Within r2SCAN ΔSCF on r2SCAN+rVV10 geometries, an Al atom (in C4H10Al; bonded to 2 C, and to 2 O of the surface) of reacted AlEt3 (split into C4H10Al (on Cu and O) and C2H5O (with O from the slab, with no bond to the surface)) on bare Cu2O(111) (coverage 0.81 per nm²) (remark: its lab check passed, but had no case like this; another termination may be more stable; the surface is metastable, as it has a lower form; its calibration, in a metal, may not carry over; other products may be lower) is found to have an EB(Al 2p3/2) (adsorbate-free surface E_vac = 0, calibrated to one experimental line) of 78.37 eV.
Within PBEsol ΔSCF on r2SCAN+rVV10 geometries, a surface Al atom (bonded to 3 N, and to I of the adsorbate; 0.1 Å below the adsorbate-free surface's top heavy atom) beside reacted SiH2I2 (split into H2ISi (on Al and N) and I (on Al)) on clean AlN(10-10) (coverage 1.08 per nm²) (remark: its lab check passed, but had no case like this; its calibration, in a metal, may not carry over; other products may be lower) is found to have an EB(Al 2p3/2) (adsorbate-free surface E_vac = 0, calibrated to one experimental line) of 77.74 eV.
An Al atom (in C4H10AlO; bonded to O and C, and to 2 Ge of the surface) of the adsorbed product of the step AlMe2(OiPr) → AlMe(OiPr)* + Me* on clean Ge(100)-p(2×2) surface with asymmetric dimers (coverage 0.78 per nm²) was studied in r2SCAN ΔSCF on r2SCAN+rVV10 geometries (remark: its lab check passed, but had no case like this; its calibration, in a metal, may not carry over; the product may have lower forms), where its EB(Al 2p3/2) (adsorbate-free surface E_vac = 0, calibrated to one experimental line) equals 78.69 eV.
An Al atom (bonded to 2 C and Cl, and to N of the surface) of intact adsorbed AlMe2Cl on β-Si3N4(10-10) with 4.5 NH2 and 4.5 NH per nm² (coverage 0.76 per nm²) was studied in HSE06 ΔSCF on r2SCAN+rVV10 geometries (remark: its lab check passed, but had no case like this; its calibration, in a metal, may not carry over), where its EB(Al 2p3/2) (adsorbate-free surface E_vac = 0, calibrated to one experimental line) equals 77.56 eV.
Within r2SCAN ΔSCF on r2SCAN+rVV10 geometries, an Al atom (in C4H10AlO; bonded to O and C, and to 2 N and Ga of the surface) of reacted AlMe2(OiPr) (split into C4H10AlO (on Ga and N) and CH3 (on Ga)) on bare GaN(10-10) (coverage 1.01 per nm²) (remark: its lab check passed, but had no case like this; its calibration, in a metal, may not carry over; other products may be lower) is found to have an EB(Al 2p3/2) (adsorbate-free surface E_vac = 0, calibrated to one experimental line) of 78.92 eV.
A surface Al atom (bonded to 3 O and 2 Cl; 1.9 Å below the adsorbate-free surface's top heavy atom) beside the adsorbed product of the step O-H* + Zr(NMe2)4 → O-Zr(NMe2)3* + HNMe2 on α-Al2O3(0001) with mixed termination after chlorination, 5.1 terminal Cl and 5.1 bridging OH per square nanometre (coverage 0.73 per nm²) was studied in HSE06 ΔSCF on r2SCAN+rVV10 geometries (remark: its lab check passed, but had no case like this; its calibration, in a metal, may not carry over; the product may have lower forms), where its EB(Al 2p3/2) (adsorbate-free surface E_vac = 0, calibrated to one experimental line) equals 81.38 eV.
Within PBEsol ΔSCF on r2SCAN+rVV10 geometries, an Al atom (bonded to 3 C, and to O of the surface) of intact adsorbed AlMe3 on clean (001)-oriented monoclinic HfO2 surface (coverage 0.95 per nm²) (remark: its lab check passed, but had no case like this; the surface is metastable, as it has a lower form; its calibration, in a metal, may not carry over; at best metastable, as a reacted form is lower) is found to have an EB(Al 2p3/2) (adsorbate-free surface E_vac = 0, calibrated to one experimental line) of 78.10 eV.
Within r2SCAN ΔSCF on r2SCAN+rVV10 geometries, an Al atom (in C2H6Al; bonded to 2 C, and to 2 Si of the surface) of reacted AlMe3 (split into C2H6Al (on Si) and CH3 (on Si)) on (2×2) adatom and rest-atom reconstruction of bare Si(111) (coverage 0.65 per nm²) (remark: its lab check passed, but had no case like this; the real surface's full reconstruction is left out; its calibration, in a metal, may not carry over; other products may be lower) is found to have an EB(Al 2p3/2) (adsorbate-free surface E_vac = 0, calibrated to one experimental line) of 76.88 eV.